According to r2SCAN+U, YScF6 (Fm-3m) has a volume of 18.4 A^3/atom.

At the DFT-r2SCAN level, Ba4Cu2S3 (P-3m1) shows a total magnetic moment per atom of 0.00 Bohr magnetons per atom.

According to DFT-PBE, TmPtTl (P-62m) has an elastic shear modulus of 30.4 GPa and a Young's modulus (Y) of 83 GPa.

At the DFT-PBEsol level, Ca2YF7 (C2/c) shows a volume of 12.6 A^3/atom.

At the DFT-r2SCAN level, Gd2Ta11Os7 (P2/m) shows a maximum atomic magnetic moment μ_max of 7.05 μ_B, a μ_0M_s of 0.47 T, an unsigned degree of spin polarisation at E_F of 3 % and a ferromagnetic stabilization energy relative to the lowest competing magnetic order of 0.0 meV per magnetic atom.

According to r2SCAN+U, rhombohedral CuFeO2 has a ferromagnetic stabilization energy at fixed geometry of -11.2 meV per magnetic atom, a change in the magnetic energy difference (antiparallel minus parallel) per 1% volume increase of 0.25 meV per magnetic atom, a volume expansion with ferromagnetically aligned spins relative to antiferromagnetically aligned spins of 0.06 %, a ratio of magnetic moment magnitudes, parallel to antiparallel spin order of 1.02, a −Δ(E_FM − E_AFM)/(E_FM − E_AFM) for a 1% volume increase of 2.2 % and an AFM stabilization energy relative to FM order at identical geometry of 11 meV per magnetic atom.

According to r2SCAN+rVV10, LiThI4 (P-1) has a total magnetic moment per atom of 0.00 Bohr magnetons per atom.

According to r2SCAN+U, CoHfF6 (R-3m) has an E_form of -3.42 eV atom⁻¹.